compound, case, theory, remark, log10 of the uptake rate on Ru(0001) over that on SiO2 (150 °C), log10 of the uptake rate on Ru(0001) over that on SiO2 (250 °C)
bare Ru(0001) versus amorphous SiO2 with 4.1 OH per nm², "initial uptake of bis(ethylcyclopentadienyl)ruthenium after the inhibitor butanoic acid (100 Pa; a full layer wherever it stays), precursor at 10 Pa", transition-state theory on r2SCAN+rVV10 (no better than guessing on published processes), "this method missed its lab check on sticking probabilities; first steps on ideal surfaces, not a film's selectivity; one patch of a glass that a learned potential made; the slab has a lower form; this approach missed its lab check on selectivity; uptake on Ru(0001) is rough; uptake on SiO2 is rough", -0.6, -0.1